DFT results

According to rSCAN, MoMg4TeO10 (Amm2) (remark: doubtful: it includes the strain energy of another functional's geometry) has an energy of formation of -2.4 eV per atom.
According to DFT (PBEsol), Zr2RuN3 (P-3m1) has an energy of formation of -1.2 eV per atom.
At the DFT (r2SCAN) level, In3Al3P4As2 (P3m1) shows an energy of formation of -0.5 eV per atom.
At the SCAN+rVV10 level, perovskite yttrium scandate shows an energy of formation of -4.0 eV per atom.